Q: What does DD-PBE0 give for F at an interstitial site in amorphous In-Ga-Zn oxide (In:Ga:Zn = 3:1:2 at. ratio) (site occupied as fluoride at defect charge -1, F bound 1.99 Å from Ga and 2.28 Å from In, electron chemical potential at the CBM, ½F2 reference state) (remark: a learned potential made the glass; not checked against measurements; one site in one model)?
A: The E^f (q = -1) is -3.20 eV.

Task: estimate the harmonic transition-state theory on optB88-vdW//rev-vdW-DF2 result for Rh(CH3)(PF3)2* + H* -> Rh(PF3)2* + CH4* on Rh (211) (remark: the same calculation in rev-vdW-DF2 missed its lab check on barriers; the barrier may be far too high, as the path may not begin at the reactant's lowest pose).
Answer: log10 of the forward rate coefficient in s⁻¹ per surface site at 200 °C, for unit coverages of the reactants 3.1, log10 of the forward rate coefficient in s⁻¹ per surface site at 300 °C, for unit coverages of the reactants 4.8, log10 of the forward rate coefficient in s⁻¹ per surface site at 400 °C, for unit coverages of the reactants 6.1 and log₁₀(k_−1/s⁻¹), reverse step, per site with θ = 1 for each reacting adsorbate, T = 300 °C -0.8

Q: What does HSE06 on r2SCAN geometries give for SiGe (F-43m) with a substitutional boron concentration of 1.5×10²¹ cm⁻³ (6.25% of the germanium sublattice) (chemically ordered alloy, periodic neutral impurities, r2SCAN lattice of the undoped host, spin-orbit coupling neglected) (remark: not checked against measurements)?
A: The L-valley energy relative to the conduction band minimum in the undoped host is 0.426 eV and the Δ(EL − Ec) of the L conduction valley on doping is -0.017 eV.

Task: estimate the r2SCAN+rVV10 result for methoxo(methyl)bis(methylcyclopentadienyl)hafnium adsorbed on a full inhibitor layer of acetic acid (bound by AcOH → C2H3O2* + ½ H2; 7.6 per nm²) on bare ruthenium(0001) (1.57 nm² surface unit cell) (remark: not checked against measurements).
Answer: energy change on adsorption of the intact molecule (negative if bound) -0.61 eV

Q: What does HSE06 on r2SCAN+rVV10 geometries give for rock salt Ga0.75Sc0.25N with compensating vacancies on 2.08% of the cation sites and compensating vacancies on 2.08% of the N sites (stress-free, one quasi-random Ga35Sc12N47 cell) (remark: not checked against measurements)?
A: The VBO vs. wurtzite phase, anion-site alignment is -0.08 eV and the conduction-band offset relative to the wurtzite phase, aligned at the anions is 0.12 eV.

Task: estimate the r²SCAN result for diamond-structure Si (Fd-3m) in which Ge replaces 0.781% of the atoms (N_Ge = 3.9×10²⁰ cm⁻³) (without spin-orbit coupling, periodic arrangement of neutral dopant atoms, undoped bulk r2SCAN cell dimensions) (remark: not checked against measurements).
Answer: doping-induced valence band edge shift (aligned at the host cores) 0.005 eV, unfolded spectral weight of the valence band maximum 100 %, proportion of the VBM wavefunction residing on Ge 1.3 %, change in CBM energy due to doping, with the host atom cores as reference 0.002 eV, remaining spectral weight at the bottom of the conduction band 100 % and fraction of the conduction band edge state on germanium 0.9 %

Q: What does r2SCAN+rVV10 give for tricarbonyl(2,3-dimethylbutadiene)ruthenium adsorbed on a full inhibitor layer of butylphosphonic acid (bound by BuPO3H2 → PC4H10O3* + ½ H2; 5.6 per nm²), less one molecule per cell, on bare TiN(100) (1.78 nm² cell) (remark: not checked against measurements; its electronic state is in doubt)?
A: The energy change on adsorption of the intact molecule (negative if bound) is -0.59 eV.

Task: estimate the r2SCAN-D4/SMD//B3LYP-D4 with 12 explicit outer waters result for the aqueous equilibrium [MoO2(O2)(OH)]⁻ + H2O2 ⇌ [MoO(O2)2(OH)(H2O)]⁻ (ligand, in any protonation state: peroxide) (remark: not checked against measurements, and ωB97M-V/SMD's mean absolute error on binding constants is 1.8 log units).
Answer: log Keq at 25 °C 5.4

Task: estimate the RPBE on r2SCAN geometries result for substitutional beryllium on an titanium site in a-Ti42C17N41 (averaged over the different sites) (remark: not checked against measurements; a learned potential made the glass; sites were chosen for an easy hop of the host's atom).
Answer: activation barrier for a jump into an adjacent vacant Ti site 0.81 eV

Q: What does r2SCAN+rVV10 give for an O atom (in CH3O3S; bonded to S, and to Hf of the surface; one of 2 alike) of reacted MeSO3H (split into CH3O3S (on Hf) and H (on O)) on hydroxylated monoclinic HfO2(-111) surface (2.3 terminal OH/nm², 2.3 bridging OH/nm²) (surface coverage 0.76 nm⁻²) (remark: other products may be lower)?
A: The bond length d(O-S) is 1.49 Å, the interatomic distance of the O-Hf bond (adsorbate to substrate) is 2.24 Å and the height z (z = 0 at the top heavy atom of the adsorbate-free surface) is 0.6 Å.

Task: estimate the r2SCAN+rVV10 result for free-standing α-Ga2O3 in the corundum structure (R-3c, (11-20) slab, thickness = 7 cation layers) (indices based on a 5.0 × 5.0 × 13.4 Å unit cell, bare surfaces) (remark: not checked against measurements).
Answer: mean effective coordination number CN_eff for cation plane 1 from the top surface and its counterpart from the bottom surface 4.3, mean effective coordination number CN_eff for cation plane 2 from the top surface and its counterpart from the bottom surface 5.4, mean effective coordination number CN_eff for cation plane 3 from the top surface and its counterpart from the bottom surface 5.7 and mean effective coordination number CN_eff for cation plane 4 from the top surface and its counterpart from the bottom surface 5.7

Task: estimate the CCSD(T)//ωB97X-D3(BJ) result for gaseous RhClBr2 (name: dibromochlororhodium) (remark: not checked against measurements; a ground state's spin is unsure).
Answer: IE_v 9.56 eV and adiabatic electron affinity 4.07 eV